TASK on r²SCAN geometries predicts that bulk GaP (F-43m) in which O substitutes for 6.25% of the P (N_O = 1.5×10²¹ cm⁻³) (periodic array of neutral dopants, at the undoped r2SCAN lattice, no spin-orbit coupling) (remark: not checked against measurements) has a net magnetisation per impurity atom of 0.82 μ_B, an O local moment of -0.01 μ_B and a moment carried by the atoms neighbouring oxygen of 0.26 μ_B.

TASK on r²SCAN geometries gives Si:Mg (Fd-3m, [Mg] = 3.9×10²⁰ cm⁻³, 0.781% of Si sites) (periodic array of neutral dopants, at the undoped r2SCAN lattice, no spin-orbit coupling) (remark: not checked against measurements; its carriers are neither clearly free nor bound) a net magnetisation per impurity atom of 1.93 μ_B, a Mg local moment of 0.06 μ_B and a moment carried by the atoms neighbouring magnesium of 0.40 μ_B.

TASK on r²SCAN+rVV10 geometries predicts that 2H-WSe2 (space group P63/mmc) doped with 2.0×10²¹ cm⁻³ vanadium occupying 12.5% of the tungsten sites (bulk layered crystal, periodic array of neutral dopants, at the undoped r2SCAN+rVV10 lattice, no spin-orbit coupling) (remark: not checked against measurements) has a net magnetisation per impurity atom of 0.82 μ_B, a V local moment of 0.94 μ_B and a moment carried by the atoms neighbouring vanadium of -0.22 μ_B.

LAK on r²SCAN+rVV10 geometries predicts that hexagonal 2H-MoSe2 (P63/mmc) with Mo sites 4.17% occupied by Tc (6.7×10²⁰ dopants/cm³) (bulk layered crystal, periodic array of neutral dopants, at the undoped r2SCAN+rVV10 lattice, site symmetry mm2, no spin-orbit coupling) (remark: not checked against measurements; another form is close in energy, and other methods may prefer it) has a net magnetisation per impurity atom of 1 μ_B, a Tc local moment of 0.55 μ_B and a moment carried by the atoms neighbouring technetium of 0.07 μ_B.

HSE06 on r²SCAN geometries predicts that P63mc ZnO containing 2.6×10²¹ cm⁻³ of Tl_Zn substitutional defects (6.25% of Zn sites) (periodic array of neutral dopants, at the undoped r2SCAN lattice, no spin-orbit coupling) (remark: not checked against measurements; unreliable, as the coarse k-mesh may polarize the carriers falsely; its carriers are neither clearly free nor bound) has a net magnetisation per impurity atom of 0.78 μ_B, a Tl local moment of 0.20 μ_B and a moment carried by the atoms neighbouring thallium of 0.38 μ_B.

HSE06 on r²SCAN geometries predicts that Zn2SnO4 (P4122) doped with 1.5×10^21 cm^-3 Ta on Zn sites (6.25% substitution) (periodic array of neutral dopants, site beside 6 O, at the undoped r2SCAN lattice, site symmetry 1, no spin-orbit coupling) (remark: not checked against measurements) has a net magnetisation per impurity atom of 1 μ_B, a Ta local moment of 0.70 μ_B and a moment carried by the atoms neighbouring tantalum of 0.05 μ_B.

LAK on r²SCAN geometries predicts that bulk ZnSe (F-43m) in which Sb substitutes for 6.25% of the Se (N_Sb = 1.4×10²¹ cm⁻³) (periodic array of neutral dopants, at the undoped r2SCAN lattice, no spin-orbit coupling) (remark: not checked against measurements; its carriers are neither clearly free nor bound) has a net magnetisation per impurity atom of 0.77 μ_B, a Sb local moment of 0.24 μ_B and a moment carried by the atoms neighbouring antimony of 0.07 μ_B.

TASK on r²SCAN geometries gives tantalum-doped GeO2 in the rutile (P42/mnm) structure (Ta on 2.08% of Ge sites, 7.5×10²⁰ Ta atoms per cm³) (periodic array of neutral dopants, at the undoped r2SCAN lattice, no spin-orbit coupling) (remark: not checked against measurements) a net magnetisation per impurity atom of 0.96 μ_B, a Ta local moment of 0.72 μ_B and a moment carried by the atoms neighbouring tantalum of -0.12 μ_B.